Calculated properties

Ba6YMn(BO3)6 (space group P-1) / r2SCAN+U / K$_0$ 85 GPa
orthorhombic CuAl$_5$ (space group Cmcm, no. 63) / r²SCAN / K$_0$ 97 GPa
Hf2SeS5 (space group Pm) / r2SCAN+rVV10 / K$_0$ 43 GPa
AgInSeS (space group I212121) / r²SCAN / K$_0$ 54 GPa
monoclinic Na$_3$Cu$_2$FeO$_6$ (space group C2/m, no. 12) / r2SCAN+U / K$_0$ 97 GPa
orthorhombic BaRhPb (space group Pnma, no. 62) / r2SCAN+rVV10 / K$_0$ 61 GPa
NdCrO3 (space group Pnma) / r2SCAN+U / K$_0$ 193 GPa
tetragonal Zn$_5$OSe$_4$ (space group I-4m2, no. 119) / r²SCAN / K$_0$ 76 GPa